Crystal	Case	Theory	Remark	Result
Ir(acac)3(ads) + O(ads) → Ir(acac)2(ads) + CH3C(O)2CHC(CH3)O(ads) on Ir(100)	acac: acetylacetonate	harmonic transition-state theory on optB88-vdW//rev-vdW-DF2	the same calculation in rev-vdW-DF2 missed its lab check on barriers; the saddle is only one stage's, and another may be higher; DFT didn't follow the whole path	base-10 logarithm of the per-site forward rate constant in s⁻¹ at 200 °C and unit coverages -2.2; base-10 logarithm of the per-site forward rate constant in s⁻¹ at 300 °C and unit coverages 0.5; base-10 logarithm of the per-site forward rate constant in s⁻¹ at 400 °C and unit coverages 2.5; log10(k_rev/s⁻¹) at 300 °C, per site at unit coverages -13.7
pristine Ru(0001)	P atom (bonded to 3 Cl, and to Ru of the surface) of intact adsorbed PCl3, adsorbed at a surface density of 0.99 × 10¹⁴ per cm²	RPBE ΔSCF on r2SCAN+rVV10 geometries	not checked against measurements; at best metastable, as a reacted form is lower	shift in P 2p3/2 core ionisation energy (binding energy plus adsorbate-free surface work function) relative to phosphorus attached to 3 Cl in PCl3 gas -3.52 eV
SiO2 on Si(001) under 1.5% biaxial compression	Si atom (bonded to 4 O at 1.59 to 1.64 Å; 4.6 Å from the defect's centre; 5.4 Å into the amorphous SiO2 from the other interface) at interstitial H (charge +1; 4.8 Å into the amorphous SiO2 from the interface) in a stack	r2SCAN ΔSCF on HSE06 geometries	atoms' shifts narrowly missed their lab check; one small model of the interface; the frozen core made Si's shifts 12% too large in test molecules; includes this model's interface dipole	BE(Si 2p) − mean BE(Si 2p inside defect-free Si) 5.14 eV
gas-phase ion-pair formation e⁻ + PtCl2(tmeda) → PtCl(tmeda)⁺ + Cl⁻ + e⁻	tmeda: tetramethylethylenediamine	r2SCAN-D4//ωB97X-D3(BJ)	not checked against measurements	reaction threshold energy from thermochemistry at 0 K 6.34 eV
Mo(100) covered with a layer of atomic H	hydrogen coverage 10.1 nm⁻²	BEEF-vdW on rescaled rev-vdW-DF2 geometries	the same calculation in rev-vdW-DF2 missed its lab check on pure metals	mean adsorption energy per adsorbed H atom w.r.t. ½ H2 in the gas phase, negative if exothermic -0.47 eV
gaseous BH(iPr)2	name: diisopropylborane	binary-encounter-Bethe (BEB) theory on Hartree-Fock orbitals with an ωB97M-V threshold	not checked against measurements	σ_ion (total, electron impact, 70 eV) 18.4 Å²; σ_ion (total, electron impact, 100 eV) 17.9 Å²; σ_ion (total, electron impact, 200 eV) 14.1 Å²; σ_ion (total, electron impact, 500 eV) 8.21 Å²; σ_ion (total, electron impact, 1000 eV) 4.96 Å²
Si(100)-(2×1), with one Cl on each dimer atom	B atom (in BH3; bonded to 3 H, and to 2 Si of the surface) of reacted BH3 (inserted into a surface Si-Si bond), coverage 0.85 per nm²	r2SCAN on r2SCAN+rVV10 geometries	other products may be lower	atoms-in-molecules (AIM) charge on B in the ground state 0.61 e; Q_Bader of B (final state, incl. core-hole charge) -1.01 e; adsorbate Bader electron gain in the core-hole state (overstates charge transfer) 0.63
Ga-Zn-O in the amorphous phase (Ga:Zn at. ratio 2:1)	Ga atom (bonded to 5 O at 1.86 to 2.04 Å), quenched, defect-free, sample ID 7	r²SCAN	such values missed their lab check; a learned potential made the glass	⁷¹Ga quadrupole coupling constant (C_Q) -19.0 MHz; EFG asymmetry parameter η 0.64
exchange reaction In(CH3)3(g) + BBr3(g) → In(CH3)2Br(g) + BBr2CH3(g)	-	transition-state theory with Eckart tunneling on PW6B95-D3(BJ)//ωB97X-D3(BJ)	not checked against measurements	log10 of the high-pressure-limit rate constant (cm³ molecule⁻¹ s⁻¹) at 100 °C -17.9; log10 of the high-pressure-limit rate constant (cm³ molecule⁻¹ s⁻¹) at 200 °C -17.4; log10 of the high-pressure-limit rate constant (cm³ molecule⁻¹ s⁻¹) at 300 °C -17.0; log10 of the high-pressure-limit rate constant (cm³ molecule⁻¹ s⁻¹) at 400 °C -16.8
Co_6 on clean rutile TiO2(110)	best structure from the search, no reaction with the substrate	rev-vdW-DF2	the same calculation in r2SCAN+rVV10 missed its lab check; an atom lies within the surface; includes the cost of raising sunken adatoms to the surface; another search's cluster is lower in this method; depends on the slab's thickness	cluster binding energy per atom vs. separated adatoms on the surface (positive = bound) 0.26 eV; detachment energy of one atom to an isolated adatom 0.36 eV
gas-phase reaction AlMe2(StBu) → AlMe2(SH) + Me2C=CH2	-	ωB97M-V//PBE0-D3(BJ)	not checked against measurements	reaction free energy at 298 K and 1 bar 6 kJ mol⁻¹
V_O near the amorphous-Al2O3/SnO(001) interface	1.7 Å into the amorphous Al2O3 from interface 1, total charge +1, reaction: H in the O vacancy → the vacancy + H on a nearby anion	HSE06+D3(BJ) + transition-state theory with a kT/h prefactor	one path at one site in one model; the products have a lower arrangement; not checked against measurements	zero-point-corrected log10 of the reverse reaction rate in s⁻¹ at 125 °C 8.4; zero-point-corrected log10 of the reverse reaction rate in s⁻¹ at 400 °C 10.5